Computed values

marcasite-type RuAs2 in Pnnm, (100) surface, 13.7 Å film / r2SCAN (remark: doubtful: it includes the strain energy of another functional's geometry) / surface energy γ 2.18 J/m²
wurtzite GaP in P63mc, (11-20) surface, 5.7 Å film / PBEsol / surface energy γ 0.84 J/m²; vs experiment: GaP (F-43m): surface energy 1.5 J/m² (single crystal, (110) face, indentation bend fracture)
CoCuAl in F-43m, (110) facet, 3.9 Å thick film / LDA (remark: doubtful: it includes the strain energy of another functional's geometry) / surface energy γ 1.58 J/m²
ordered Sc0.6In0.2Al0.2N in Imm2, (010) facet, 6.7 Å thick film / revTPSS (remark: doubtful: it includes the strain energy of another functional's geometry) / surface energy γ 1.14 J/m²
MgO in Fm-3m, (001) surface, 10.6 Å film / MACE-MPA-0 (machine-learned potential) / surface energy γ 0.71 J/m²; vs experiment: surface energy 1.2 J/m² ((001) face, extrapolated to 0 K, cleavage or contact angle)
platinum disulfide (PtS2) in Pa-3, (001) facet, 8.7 Å thick film / PBEsol (remark: doubtful: the cells may differ in a second way, such as a distortion that only some of them made, so their differences needn't come from the stated change) / surface energy γ -0.03 J/m²
alpha-cristobalite silica in P43212, (001) facet, 5.3 Å thick film / PBE / surface energy γ 1.91 J/m²; vs experiment: SiO2 (phase not stated): mean surface energy 0.287 J/m² (surface free energy in vacuo)
monoclinic InGaO3, (100) facet, 12.7 Å thick film / PBEsol / surface energy γ 0.50 J/m²